Formula & Space group & System & Theory & Remark & Result \\
\hline
anti-CdCl2-type Cs$_2$O & - & +2.4% biaxial strain in the (0001) plane & r2SCAN+D3(BJ) & - & lowest zone-center optical phonon frequency (negative if imaginary) 54.25 1/cm; mean high-frequency relative permittivity 3.983; directionally averaged long-wavelength refractive index 1.996 \\
WMoSe4 & Pmmn & - & PBE+D3(BJ) & - & maximum distance from Mo to its first-shell neighbors 2.532 angstrom \\
4H-SiC & P63mc & +1.2% biaxial strain in the (0001) plane & DFT-PBE & - & perpendicular strain ε$_⊥$ along the (0001) normal -0.223 % \\
Sr$_3$Fe$_2$O$_5$Br$_2$ & I4/mmm & +1.5% biaxial strain in the (001) plane, other dimensions held & optB88-vdW & not the ground state & magnetic moment per atom 0.66 μB/atom \\
Ba$_2$Zr$_6$BCl$_{17}$ & I4/m & - & DFT-PBEsol & - & calculated smallest valence-to-conduction band gap at the same k-point 1.135 eV \\
MgCdZnO$_3$ & Imm2 & - & DFT-PBEsol & - & calculated smallest valence-to-conduction band gap at the same k-point 0.811 eV \\
SiGe & Ama2 & - & DFT-PBE & - & maximum distance from Si to its first-shell neighbors 2.453 angstrom \\
CaHgZnO$_3$ & Cm & at 8 GPa & RPBE & doubtful & near-Fermi-level density of states (DOS, window half-width ≈ 0.2 eV) 0.024 states/eV per atom \\